Simulation summary

According to r2SCAN, MnHfO₃ (R-3) has a maximum local magnetic moment of 4.17 Bohr magnetons, a magnetization of 0.00 T and an energy gain of the FM state over the most stable alternative spin configuration of -18 meV per magnetic atom.

At the r²SCAN+U level, RbKNaFeF₆ (F-43m) shows a maximum local magnetic moment of 4.09 Bohr magnetons, a magnetization of 0.00 T and an energy gain of the FM state over the most stable alternative spin configuration of -1 meV per magnetic atom.